Task: estimate the PBEsol result for the arsenic interstitial in monoclinic HfO2 (P2_1/c) (in the q = +3 charge state).
Answer: distance between As and its 4th closest O neighbour 2.41 Å, bond-stretching force constant k between As and its 4th closest O atom -0.6 eV/Å², minimum arsenic–hafnium separation r_min 2.46 Å and radial force constant of the shortest As–Hf pair 17.0 eV/Å²